Simulation summary

crystal; case; functional; remark; result
elementary step SiH3CH3* → SiH2CH3* + H* on NiSi(111) (Ni/Si termination, CO precoverage 8.6 nm⁻²); slab cell with a surface area of 1.16 nm²; rev-vdW-DF2; "not checked against measurements; the surface itself rearranges; the layer rearranges into a higher form than its reference, and a lower one may exist"; ΔE_rxn (species adsorbed separately) -0.27 eV
a-InGaO (In:Ga = 1:2); "O atom (neighbours Ga at 1.78 Å (which has 4 O), In at 1.97 Å (4 O); 2.92 Å from the defect) at an O vacancy (charge 0; the missing O was bonded to 2 In and 1 Ga; nearest metals In at 1.8 Å, Ga at 1.8 Å, In at 2.5 Å, Ga at 3.6 Å and Ga at 3.6 Å), 1 eV broadening, energies calibrated against the measured ZnO peak"; r2SCAN with half a core hole; "not checked against measurements; a learned potential made the glass"; "X-ray absorption cross-section σ at O K-edge peak 1 of 4 0.62 Mb; O K-edge absorption cross section at the 2nd of 4 peaks 0.91 Mb; O K-edge NEXAFS cross section at the 3rd of 4 maxima 0.80 Mb; photoabsorption cross-section σ at O K-edge peak 4 of 4 0.59 Mb"